Calculated properties

| compound | space group | functional | result |
|---|---|---|---|
| tetragonal Ac2CuAlO6 | #123 | DFT-r2SCAN | distance to the next valence band of its spin 0.23 eV |
| K3Na3MnBr8 | R-3m | r2SCAN+U+rVV10 | distance to the next valence band of its spin 0.01 eV |
| rhombohedral Mg3CoCl8 | #166 | r2SCAN+U+rVV10 | distance to the next valence band of its spin 0.17 eV |
| trigonal Cs3KCu2F9 | #164 | DFT-r2SCAN | distance to the next valence band of its spin 0.97 eV |
| triclinic Li5PtO4 | #2 | DFT-r2SCAN | distance to the next valence band of its spin 0.11 eV |
| rhombohedral Cs3Er3US8 | #166 | r2SCAN+rVV10 | distance to the next valence band of its spin 0.06 eV |
| monoclinic K3USn2Se6 | #12 | r2SCAN+rVV10 | distance to the next valence band of its spin 0.12 eV |
| K3GdF6 | P21/c | DFT-r2SCAN | distance to the next valence band of its spin 0.00 eV; distance to the valence top of the other spin 0.84 eV |